Ca₃Pb₄Se₇ [R3, No. 146]
functional: r²SCAN+rVV10
energy of formation: -1.37 eV/atom

AgHf₈C₄S₈ [P3̄m1, No. 164]
functional: DFT (r2SCAN)
energy of formation: -1.36 eV/atom

(100)-oriented caesium auride surface [Fm3̄m, No. 225]
functional: r²SCAN+rVV10
surface energy: 0.17 J/m2

Y₂PdGa [Imma, No. 74]
functional: DFT (r2SCAN)
shear modulus: 31 GPa
Young's modulus: 83 GPa